| Formula | Method | Remark | Result |
|---|---|---|---|
| lone palladium adatom on Pd(100) | PBEsol | - | distance to the nearest Pd atom (at its lowest site) 2.60 Å; height above the clean surface's outermost atom (at its lowest site) 1.66 Å; Bader charge (at its lowest site) 0.00 e; magnitude of its Hirshfeld spin moment (at its lowest site) 0.00 μB |
| single ruthenium adatom on a pseudomorphic palladium monolayer on ruthenium (0001) | r2SCAN+rVV10 | the added element's arrangement is assumed | distance to the nearest Pd atom (at its lowest site) 2.51 Å; height above the clean surface's outermost atom (at its lowest site) 1.93 Å; Bader charge (at its lowest site) 0.37 e; magnitude of its Hirshfeld spin moment (at its lowest site) 3.08 μB; energy in the hcp hollow less that in the fcc hollow -0.056 eV |
| isolated Pd adatom on one pseudomorphic Pd layer grown on Cu(111) | r2SCAN+rVV10 | the added element's arrangement is assumed | distance to the nearest Pd atom (at the easiest hop's saddle) 2.55 Å; height above the clean surface's outermost atom (at the easiest hop's saddle) 2.10 Å; Bader charge (at the easiest hop's saddle) -0.01 e; magnitude of its Hirshfeld spin moment (at the easiest hop's saddle) 0.00 μB |
| Ru adatom on pseudomorphic 2 ML Pd/Mo(110) | r2SCAN+rVV10 | probably depends on the cell's size; the added element's arrangement is assumed | distance to the nearest Pd atom (at the easiest hop's saddle) 2.39 Å; height above the clean surface's outermost atom (at the easiest hop's saddle) 1.61 Å; Bader charge (at the easiest hop's saddle) 0.42 e; magnitude of its Hirshfeld spin moment (at the easiest hop's saddle) 3.00 μB |